{"compound": "amorphous indium-gallium oxide (1:2 In:Ga)", "system": "Ga atom (bonded to 4 O; 3.30 Å from the defect) (the higher in coupling of 2 such) at an O vacancy (charge +2; the missing O was bonded to 4 Ga; nearest metals Ga at 2.1 Å, Ga at 2.1 Å, Ga at 2.1 Å, Ga at 2.2 Å and Ga at 3.3 Å)", "method": "LAK on r2SCAN geometries", "remark": "such values missed their lab check; a learned potential made the glass; the sign means little, as η is near 1", "⁷¹Ga quadrupole coupling C_Q (eQV_zz/h) [MHz]": 8.2}